DFT results

BaSrSn (F-43m) | r2SCAN | density 4.09 g/cm³ | energy above competing phases 68 meV/atom | cohesive energy 3.09 eV/atom
MgZnAl4S8 (#216) | r2SCAN | net magnetic moment 0.00 μB per atom
LiMn9Ge8Te18 (Cmmm) | r2SCAN | formation energy -0.32 eV per atom
Sc6Ti2O13 (Amm2), (201) surface | r2SCAN (remark: may be polar) | surface energy 1.20 J/m²
LaAlTeO6 (#149) | HSE06 | calculated band gap 5.47 eV
CuSc6N4 (#139) | r2SCAN | bulk modulus 152 GPa
MgIrSbS3 (#4), (101) face | r2SCAN+rVV10 | surface energy 0.86 J/m²
cubic ruthenium ditelluride, temperature: 600 | scattering in proportion to the density of states in r2SCAN with spin-orbit coupling | Seebeck coefficient without doping at 600 K, with scattering in proportion to the density of states -177 μV/K
MgHf2Os (#225) | r2SCAN, intrinsic part, bands filled at 300 K | spin Hall conductivity in r2SCAN with the spin along its own flow 0 ħ/e S/cm | spin Hall conductivity in r2SCAN -184 ħ/e S/cm
Sr4Pt5Cd (C2/m) | PBEsol | shear modulus 32 GPa | Young's modulus 84 GPa
BaCa2Bi3 (#193) | rev-vdW-DF2 | volume 37.7 Å³ per atom
Ba4Mg2B3C9O15N9 (P1) | HSE06 | calculated least direct gap 5.81 eV | calculated band gap with spin-orbit coupling 5.81 eV | density 3.78 g/cm³ | energy above competing phases 25 meV/atom
Hf2Co (I4/mcm), no spin | r2SCAN | bulk modulus 142 GPa
ZrAuIn (#216) | r2SCAN | bulk modulus 119 GPa
Ag4CdSn (Amm2) | PBEsol | formation energy -0.05 eV per atom
SrPt2AuO6 (Cmmm), spin-orbit: if heavy | the Boltzmann equation for a metal (r2SCAN, scaled by Ziman's formula, with PBEsol's spin-orbit correction) | phonon-limited resistivity at 77 K by Ziman's formula in r2SCAN, with any correction for spin-orbit coupling 15.15 μΩ cm
Li3Cu3As2S8 (#81) | r2SCAN | volume 19.0 Å³ per atom
Nb3SiC (#63) | r2SCAN | formation energy -0.71 eV per atom
sodium cyanamide (#166) | r2SCAN | formation energy -0.55 eV per atom
HfTeSe (#156), temperature: 300, bands: hse06, doping: 20 | Boltzmann transport with scattering in proportion to the density of states (r2SCAN's bands fitted to HSE06's, with spin-orbit coupling) | Seebeck coefficient with 10²⁰ electrons per cm³ at 300 K, with scattering in proportion to the density of states -135 μV/K | Seebeck coefficient with 10²⁰ holes per cm³ at 300 K, with scattering in proportion to the density of states 36 μV/K
VSiO3 (R-3), temperature: 600 | HSE06 (remark: without scattering by spins) | lattice thermal conductivity in its best direction at 600 K by the Boltzmann equation in HSE06 14.14 W/(m K) | mean lattice thermal conductivity with one isotope of each element at 600 K by the Boltzmann equation in HSE06 13.76 W/(m K) | lattice thermal conductivity along a at 600 K by the Boltzmann equation in HSE06 14.14 W/(m K) | lattice thermal conductivity along b at 600 K by the Boltzmann equation in HSE06 14.14 W/(m K) | lattice thermal conductivity along c at 600 K by the Boltzmann equation in HSE06 12.94 W/(m K)
CoGeNb2O8 (C2/m) | r2SCAN+U, with HSE06's ε∞ | highest vibration at Γ, with the longitudinal shift 845 cm⁻¹ | static birefringence 4.04
Se2S (#12) | r2SCAN+rVV10 | density 4.41 g/cm³ | energy above competing phases 227 meV/atom | cohesive energy 2.60 eV/atom
ZnIn2SnP4 (#82), temperature: 300, grain: 1000 | r2SCAN+rVV10 | lattice thermal conductivity in its best direction at 300 K by the Boltzmann equation in r2SCAN 41.55 W/(m K) | mean lattice thermal conductivity with one isotope of each element at 300 K by the Boltzmann equation in r2SCAN 43.09 W/(m K) | share of the heat-carrying phonons' scattering that is by four-phonon collisions at 300 K by the Boltzmann equation in r2SCAN 21.1 % | free path beyond which half of the heat is carried at 300 K by the Boltzmann equation in r2SCAN 512.2 nm | lattice thermal conductivity along a at 300 K by the Boltzmann equation in r2SCAN 41.55 W/(m K) | lattice thermal conductivity along b at 300 K by the Boltzmann equation in r2SCAN 41.55 W/(m K)